{"compound": "AlCo2Hf2Ir2Zn", "space_group": "P-4m2, No. 115", "method": "r²SCAN", "11 component of the elastic stiffness tensor in Voigt notation [GPa]": 309, "12 component of the elastic stiffness tensor in Voigt notation [GPa]": 106, "13 component of the elastic stiffness tensor in Voigt notation [GPa]": 157, "33 component of the elastic stiffness tensor in Voigt notation [GPa]": 258, "44 component of the elastic stiffness tensor in Voigt notation [GPa]": 105, "66 component of the elastic stiffness tensor in Voigt notation [GPa]": 49.6}
{"compound": "Sc2Co2Si", "space_group": "C2/c", "method": "r²SCAN", "11 component of the elastic stiffness tensor in Voigt notation [GPa]": 217, "12 component of the elastic stiffness tensor in Voigt notation [GPa]": 91.8, "13 component of the elastic stiffness tensor in Voigt notation [GPa]": 95.7, "22 component of the elastic stiffness tensor in Voigt notation [GPa]": 167, "23 component of the elastic stiffness tensor in Voigt notation [GPa]": 89.9, "33 component of the elastic stiffness tensor in Voigt notation [GPa]": 185}
{"compound": "AlGa6La2", "space_group": "P-3m1, No. 164", "method": "r²SCAN", "11 component of the elastic stiffness tensor in Voigt notation [GPa]": 124, "12 component of the elastic stiffness tensor in Voigt notation [GPa]": 45.2, "13 component of the elastic stiffness tensor in Voigt notation [GPa]": 41.9, "33 component of the elastic stiffness tensor in Voigt notation [GPa]": 161, "44 component of the elastic stiffness tensor in Voigt notation [GPa]": 55.1, "14 component of the elastic stiffness tensor in Voigt notation [GPa]": -9.1}
{"compound": "CoRuS4", "space_group": "P21/c, No. 14", "method": "r²SCAN", "46 component of the elastic stiffness tensor in Voigt notation [GPa]": -5.6}
{"compound": "AgO3Ru", "space_group": "R-3, No. 148", "method": "r²SCAN", "remark": "elastically unstable", "11 component of the elastic stiffness tensor in Voigt notation [GPa]": 204, "12 component of the elastic stiffness tensor in Voigt notation [GPa]": 114, "13 component of the elastic stiffness tensor in Voigt notation [GPa]": 79.4, "33 component of the elastic stiffness tensor in Voigt notation [GPa]": 111, "44 component of the elastic stiffness tensor in Voigt notation [GPa]": -1.3, "14 component of the elastic stiffness tensor in Voigt notation [GPa]": 6.0}
{"compound": "cementite (iron carbide)", "method": "r²SCAN", "remark": "elastically unstable", "11 component of the elastic stiffness tensor in Voigt notation [GPa]": 328, "12 component of the elastic stiffness tensor in Voigt notation [GPa]": 157, "13 component of the elastic stiffness tensor in Voigt notation [GPa]": 115, "22 component of the elastic stiffness tensor in Voigt notation [GPa]": 370, "23 component of the elastic stiffness tensor in Voigt notation [GPa]": 165, "33 component of the elastic stiffness tensor in Voigt notation [GPa]": 203}
{"compound": "PZT 80/20 (Pb5Zr4TiO15)", "space_group": "Cm, No. 8", "method": "r²SCAN", "11 component of the elastic stiffness tensor in Voigt notation [GPa]": 170, "12 component of the elastic stiffness tensor in Voigt notation [GPa]": 71.1, "13 component of the elastic stiffness tensor in Voigt notation [GPa]": 100, "22 component of the elastic stiffness tensor in Voigt notation [GPa]": 232, "23 component of the elastic stiffness tensor in Voigt notation [GPa]": 98.8, "33 component of the elastic stiffness tensor in Voigt notation [GPa]": 202}
{"compound": "CuHf3Rh4", "space_group": "Pmmm, No. 47", "method": "r²SCAN", "11 component of the elastic stiffness tensor in Voigt notation [GPa]": 298, "12 component of the elastic stiffness tensor in Voigt notation [GPa]": 176, "13 component of the elastic stiffness tensor in Voigt notation [GPa]": 156, "22 component of the elastic stiffness tensor in Voigt notation [GPa]": 266, "23 component of the elastic stiffness tensor in Voigt notation [GPa]": 147, "33 component of the elastic stiffness tensor in Voigt notation [GPa]": 277}
{"compound": "švenekite (calcium dihydrogen arsenate)", "method": "r²SCAN", "24 component of the elastic stiffness tensor in Voigt notation [GPa]": 12.3, "25 component of the elastic stiffness tensor in Voigt notation [GPa]": 1.4, "26 component of the elastic stiffness tensor in Voigt notation [GPa]": 1.0, "34 component of the elastic stiffness tensor in Voigt notation [GPa]": 16.8, "35 component of the elastic stiffness tensor in Voigt notation [GPa]": 1.0, "36 component of the elastic stiffness tensor in Voigt notation [GPa]": 8.0}
{"compound": "C8H18BBr2NO2", "space_group": "P-1, No. 2", "method": "r2SCAN+rVV10", "24 component of the elastic stiffness tensor in Voigt notation [GPa]": 0.6, "25 component of the elastic stiffness tensor in Voigt notation [GPa]": 0.8, "26 component of the elastic stiffness tensor in Voigt notation [GPa]": 0.0, "34 component of the elastic stiffness tensor in Voigt notation [GPa]": 1.0, "35 component of the elastic stiffness tensor in Voigt notation [GPa]": -2.1, "36 component of the elastic stiffness tensor in Voigt notation [GPa]": 0.7}
{"compound": "dichromium boride (Cr2B)", "space_group": "C2/m, No. 12", "method": "r²SCAN", "44 component of the elastic stiffness tensor in Voigt notation [GPa]": 248, "55 component of the elastic stiffness tensor in Voigt notation [GPa]": 186, "66 component of the elastic stiffness tensor in Voigt notation [GPa]": 148, "15 component of the elastic stiffness tensor in Voigt notation [GPa]": -1.6, "25 component of the elastic stiffness tensor in Voigt notation [GPa]": -12.5, "35 component of the elastic stiffness tensor in Voigt notation [GPa]": 22.2}
{"compound": "O7P2Ta", "space_group": "P21, No. 4", "method": "r²SCAN", "46 component of the elastic stiffness tensor in Voigt notation [GPa]": -27.1}
{"compound": "B4Rh5Sr2", "space_group": "Fmmm, No. 69", "method": "r²SCAN", "44 component of the elastic stiffness tensor in Voigt notation [GPa]": 74.3, "55 component of the elastic stiffness tensor in Voigt notation [GPa]": 81.0, "66 component of the elastic stiffness tensor in Voigt notation [GPa]": 76.1}
{"compound": "Co2Ge2U", "space_group": "C2/m, No. 12", "method": "r²SCAN", "44 component of the elastic stiffness tensor in Voigt notation [GPa]": 63.3, "55 component of the elastic stiffness tensor in Voigt notation [GPa]": 66.7, "66 component of the elastic stiffness tensor in Voigt notation [GPa]": 72.0, "15 component of the elastic stiffness tensor in Voigt notation [GPa]": 3.9, "25 component of the elastic stiffness tensor in Voigt notation [GPa]": -5.6, "35 component of the elastic stiffness tensor in Voigt notation [GPa]": -1.3}
{"compound": "C13H9N3O2", "space_group": "P21", "method": "r2SCAN+rVV10", "46 component of the elastic stiffness tensor in Voigt notation [GPa]": 0.3}
{"compound": "SrCaSnN", "space_group": "Cmcm", "method": "r²SCAN", "11 component of the elastic stiffness tensor in Voigt notation [GPa]": 96.8, "12 component of the elastic stiffness tensor in Voigt notation [GPa]": 27.8, "13 component of the elastic stiffness tensor in Voigt notation [GPa]": 32.2, "22 component of the elastic stiffness tensor in Voigt notation [GPa]": 58.1, "23 component of the elastic stiffness tensor in Voigt notation [GPa]": 38.5, "33 component of the elastic stiffness tensor in Voigt notation [GPa]": 107}
{"compound": "Li4N6Si2Sr3", "space_group": "C2/m, No. 12", "method": "r²SCAN", "11 component of the elastic stiffness tensor in Voigt notation [GPa]": 180, "12 component of the elastic stiffness tensor in Voigt notation [GPa]": 66.3, "13 component of the elastic stiffness tensor in Voigt notation [GPa]": 63.3, "22 component of the elastic stiffness tensor in Voigt notation [GPa]": 167, "23 component of the elastic stiffness tensor in Voigt notation [GPa]": 51.9, "33 component of the elastic stiffness tensor in Voigt notation [GPa]": 189}
{"compound": "GeSnY2", "space_group": "P21/m, No. 11", "method": "r²SCAN", "11 component of the elastic stiffness tensor in Voigt notation [GPa]": 154, "12 component of the elastic stiffness tensor in Voigt notation [GPa]": 27.6, "13 component of the elastic stiffness tensor in Voigt notation [GPa]": 39.6, "22 component of the elastic stiffness tensor in Voigt notation [GPa]": 138, "23 component of the elastic stiffness tensor in Voigt notation [GPa]": 62.5, "33 component of the elastic stiffness tensor in Voigt notation [GPa]": 132}
{"compound": "2H-niobium disulfide", "method": "r2SCAN+rVV10", "11 component of the elastic stiffness tensor in Voigt notation [GPa]": 193, "12 component of the elastic stiffness tensor in Voigt notation [GPa]": 62.8, "13 component of the elastic stiffness tensor in Voigt notation [GPa]": 8.4, "33 component of the elastic stiffness tensor in Voigt notation [GPa]": 45.2, "44 component of the elastic stiffness tensor in Voigt notation [GPa]": 13.8}
{"compound": "Ge4Ir4La3", "space_group": "Immm, No. 71", "method": "r²SCAN", "11 component of the elastic stiffness tensor in Voigt notation [GPa]": 185, "12 component of the elastic stiffness tensor in Voigt notation [GPa]": 96.2, "13 component of the elastic stiffness tensor in Voigt notation [GPa]": 78.5, "22 component of the elastic stiffness tensor in Voigt notation [GPa]": 220, "23 component of the elastic stiffness tensor in Voigt notation [GPa]": 123, "33 component of the elastic stiffness tensor in Voigt notation [GPa]": 220}
{"compound": "Ca2CuTaO6", "space_group": "P21/m", "method": "r²SCAN", "11 component of the elastic stiffness tensor in Voigt notation [GPa]": 205, "12 component of the elastic stiffness tensor in Voigt notation [GPa]": 82.6, "13 component of the elastic stiffness tensor in Voigt notation [GPa]": 103, "22 component of the elastic stiffness tensor in Voigt notation [GPa]": 290, "23 component of the elastic stiffness tensor in Voigt notation [GPa]": 83.1, "33 component of the elastic stiffness tensor in Voigt notation [GPa]": 223}
{"compound": "I10IrY6", "space_group": "P-1, No. 2", "method": "r2SCAN+rVV10", "11 component of the elastic stiffness tensor in Voigt notation [GPa]": 45.5, "12 component of the elastic stiffness tensor in Voigt notation [GPa]": 9.8, "13 component of the elastic stiffness tensor in Voigt notation [GPa]": 10.0, "22 component of the elastic stiffness tensor in Voigt notation [GPa]": 46.5, "23 component of the elastic stiffness tensor in Voigt notation [GPa]": 12.3, "33 component of the elastic stiffness tensor in Voigt notation [GPa]": 42.0}
{"compound": "GeO6Si2", "space_group": "C2/c, No. 15", "method": "r²SCAN", "46 component of the elastic stiffness tensor in Voigt notation [GPa]": 20.5}
{"compound": "MgScY4", "space_group": "P4/mmm, No. 123", "method": "r²SCAN", "11 component of the elastic stiffness tensor in Voigt notation [GPa]": 71.1, "12 component of the elastic stiffness tensor in Voigt notation [GPa]": 17.9, "13 component of the elastic stiffness tensor in Voigt notation [GPa]": 37.4, "33 component of the elastic stiffness tensor in Voigt notation [GPa]": 52.5, "44 component of the elastic stiffness tensor in Voigt notation [GPa]": 42.0, "66 component of the elastic stiffness tensor in Voigt notation [GPa]": 24.0}